Computed values

r²SCAN+rVV10 predicts that AlAg2BaSe4 (#23) has a shear modulus of elasticity of 19.6 GPa, a Young's modulus E of 51.8 GPa, a Poisson's ratio (μ) of 0.32, a D_calc of 5.69 g/cm^3, a bulk modulus −V(∂P/∂V) of 46.6 GPa and a universal anisotropic index of 0.40.